Computed values

## As<sub>2</sub>CsMg<sub>4</sub>Sb (P4/mmm, #123)
DFT (PBEsol) results
calculated smallest direct gap: 0.859 eV

## In<sub>3</sub>O<sub>14</sub>Si<sub>2</sub>TaZn<sub>3</sub> (P321, #150)
AK13 results
calculated smallest direct gap: 3.174 eV

## C<sub>14</sub>H<sub>12</sub>N<sub>2</sub>O<sub>4</sub> (P-1, #2), +1.6% biaxial strain in the (001) plane, other dimensions held
HSE06+D3 results
calculated smallest direct gap: 4.163 eV
energy relative to the unstrained cell: 0.365 meV/atom
mean in-plane stress, positive in tension: 0.792 GPa

## C<sub>12</sub>H<sub>4</sub>Cl<sub>4</sub>S<sub>4</sub> (P2<sub>1</sub>/c, #14), at 4 GPa
HSE06+D3(BJ) results
calculated smallest direct gap: 3.253 eV
hole mass (harmonic mean over directions): 3.888 m_e

## Ge (P4<sub>3</sub>2<sub>1</sub>2, #96)
SCAN+rVV10 results
calculated smallest direct gap: 0.620 eV

## AgO<sub>2</sub>Y (P6<sub>3</sub>/mmc, #194)
HSE06 hybrid DFT results
calculated smallest direct gap: 4.364 eV
shear modulus (Hill average): 33.33 GPa
Young's modulus (Hill average): 91.03 GPa
elastic constant C11: 181.3 GPa
elastic constant C12: 60.06 GPa
elastic constant C13: 72.67 GPa

## Ba<sub>9</sub>Ge<sub>4</sub>O (I4/m, #87), +1% uniaxial strain along [001]
optPBE-vdW results
remark: doubtful: the gap is so narrow that the bands may be crossed or inverted
calculated smallest direct gap: 0.223 eV

## BrOSb (P4/nmm, #129), +1.5% biaxial strain in the (001) plane
HSE12 results
calculated smallest direct gap: 3.169 eV
hole mass (harmonic mean over directions): 0.719 m_e